Simulation summary

compound & symmetry & system & theory & result \\
\hline
BaPd2Ga & P6_3/mmc & (10-10) facet, 7.6 Å thick layer & r²SCAN & work function 3.0 eV \\
K5AuCl4 & C2/m & - & HSE06 & theoretical smallest direct gap 3.936 eV \\
ZrNbTiGe2 & Cmmm & - & GGA-PBEsol & mean density of states in a window of roughly ±0.4 eV centred on E_F 0.642 states/eV per atom; mixing enthalpy with respect to P4/mbm Zr2TiGe2 and P4/mbm Nb2TiGe2 3.216 meV/atom \\
Hf5ZrAlAs2 & Amm2 & - & PET-OMat-S (machine-learned potential) & arithmetic mean of the Voigt and Reuss shear moduli 58.26 GPa; VRH Young's modulus 151.4 GPa; frequency of the highest optical mode at Γ in the computed cell 434.4 cm⁻¹; mixing enthalpy with respect to P-62m Zr6AlAs2 and P-62m Hf6AlAs2 14.51 meV/atom; Poisson's ratio ν_H in the Hill approximation 0.299; isotropic aggregate V_P 4.338 km/s \\